With DFT-PBEsol, we obtain for Si₃N₄ (space group No. 159) (α-Si₃N₄-type, tension along [0001] under uniaxial stress) a true tensile stress (at 30% tensile strain) of 56.1 GPa and a true tensile stress (at 32.5% tensile strain) of 49.4 GPa.
Calculations on an ordered alloy with Ga on 1 of 16 W sites in W (space group Im-3m) (neutral W15Ga cell of symmetry Pm-3m, in tension along [100], other stresses relaxed) with DFT-r2SCAN yield a true tensile stress (at 1% tensile strain) of 3.82 GPa, a true tensile stress (at 2.5% tensile strain) of 9.01 GPa, a true tensile stress (at 5% tensile strain) of 16.4 GPa, a true tensile stress (at 7.5% tensile strain) of 21.5 GPa, a true tensile stress (at 10% tensile strain) of 24.3 GPa and a true tensile stress (at 12.5% tensile strain) of 25.7 GPa.
Calculations on Pt (space group No. 225) (stretched along [111], otherwise unconstrained) with DFT-PBEsol (remark: sensitive to the electronic smearing; past the first instability in r2SCAN) yield a true tensile stress (at 20% tensile strain) of 26.4 GPa, a true tensile stress (at 22.5% tensile strain) of 26.8 GPa, a true tensile stress (at 25% tensile strain) of 26.7 GPa, a true tensile stress (at 27.5% tensile strain) of 26.2 GPa and a true tensile stress (at 30% tensile strain) of 25.5 GPa.
Calculations on HfN (space group No. 225) (stretched along [110], otherwise unconstrained) with DFT-PBEsol (remark: past the first instability in r2SCAN) yield a true tensile stress (at 20% tensile strain) of 46.2 GPa, a true tensile stress (at 22.5% tensile strain) of 48.1 GPa, a true tensile stress (at 25% tensile strain) of 49.1 GPa, a true tensile stress (at 27.5% tensile strain) of 49.6 GPa, a true tensile stress (at 30% tensile strain) of 50.1 GPa and a true tensile stress (at 32.5% tensile strain) of 50.4 GPa.
With RPBE, we obtain for an ordered substitutional alloy with Bi occupying 1/8 of the As sites in GaAs (space group No. 216) (Ga₈As₇Bi (F4̄3m), uncharged cell, stretched in the [111] direction with all other strains free to relax) a true tensile stress (at 1% tensile strain) of 0.98 GPa, a true tensile stress (at 2.5% tensile strain) of 2.42 GPa, a true tensile stress (at 5% tensile strain) of 4.55 GPa, a true tensile stress (at 7.5% tensile strain) of 6.29 GPa, a true tensile stress (at 10% tensile strain) of 7.55 GPa and a true tensile stress (at 12.5% tensile strain) of 8.24 GPa.
Calculations on Ru (space group No. 225) (under uniaxial strain perpendicular to (111), in-plane lattice parameters fixed) with RPBE yield a true tensile stress (at 1.2% tensile strain) of 6.81 GPa and a true tensile stress (at 3% tensile strain) of 15.9 GPa.
Calculations on Ni₃Si (space group No. 221) (L12-ordered, fully relaxed [100] tensile test) with DFT-PBEsol (remark: past the first instability in r2SCAN) yield a true tensile stress (at 20% tensile strain) of 38.7 GPa, a true tensile stress (at 22.5% tensile strain) of 40.8 GPa, a true tensile stress (at 25% tensile strain) of 42.1 GPa, a true tensile stress (at 27.5% tensile strain) of 42.9 GPa, a true tensile stress (at 30% tensile strain) of 43.2 GPa and a true tensile stress (at 32.5% tensile strain) of 43.1 GPa.
With DFT-PBEsol, we obtain for ZrN (space group No. 225) (uniaxial tension along [111] superimposed on a constant hydrostatic pressure of 4 GPa, other stress components relaxed, stress and strain relative to the hydrostatic state) (remark: past the first instability in r2SCAN) a true tensile stress (at 37.5% tensile strain) of 96.3 GPa, a true tensile stress (at 40% tensile strain) of 98.0 GPa, a true tensile stress (at 42.5% tensile strain) of 98.5 GPa, a true tensile stress (at 45% tensile strain) of 97.7 GPa and a true tensile stress (at 47.5% tensile strain) of 95.5 GPa.
Calculations on RuSi (space group No. 221) (stretched along [210], otherwise unconstrained) with DFT-r2SCAN yield a true tensile stress (at 1% tensile strain) of 2.86 GPa, a true tensile stress (at 2.5% tensile strain) of 7.30 GPa and a true tensile stress (at 5% tensile strain) of 14.2 GPa.
Calculations on an ordered substitutional alloy with Sb occupying 1/16 of the Mo sites in Mo (space group No. 229) (neutral Mo₁₅Sb supercell, space group Pm-3m, uniaxial tension along [100], transverse stresses relaxed) with DFT-r2SCAN yield a true tensile stress (at 1% tensile strain) of 3.16 GPa, a true tensile stress (at 2.5% tensile strain) of 7.55 GPa, a true tensile stress (at 5% tensile strain) of 13.9 GPa, a true tensile stress (at 7.5% tensile strain) of 18.9 GPa, a true tensile stress (at 10% tensile strain) of 22.3 GPa and a true tensile stress (at 12.5% tensile strain) of 23.9 GPa.
Calculations on ZrO2 (space group P42/nmc) (tetragonal structure, in tension along [110], other stresses relaxed) with DFT-PBEsol (remark: past the first instability in r2SCAN) yield a true tensile stress (at 48.8% tensile strain) of 94.2 GPa, a true tensile stress (at 50% tensile strain) of 93.3 GPa, a true tensile stress (at 52.5% tensile strain) of 93.1 GPa and a true tensile stress (at 55% tensile strain) of 91.6 GPa.
With DFT-r2SCAN, we obtain for Mo5Si3 (space group I4/mcm) (W5Si3-type structure, in tension along [001], other stresses relaxed) (remark: past the first instability in r2SCAN) a true tensile stress (at 40% tensile strain) of 29.5 GPa, a true tensile stress (at 42.5% tensile strain) of 29.3 GPa and a true tensile stress (at 45% tensile strain) of 28.8 GPa.